Simulation summary

Compound; Space group; Theory; Heat of formation [eV per atom]
magnesium boron nitride; P63/m, #176; DFT-r2SCAN; -1.03
Gd6FeCuCd; Immm, #71; DFT-r2SCAN; -0.09